Computed values

compound, case, theory, remark, (+1/0) charge transition level above the VBM of 4H-SiC [eV]
O on C's site near the interface of SiO2 on 4H-SiC(11-20), 2.5 Å into the 4H-SiC from interface 1, HSE06, one site in one model; this method missed its lab check, 1.36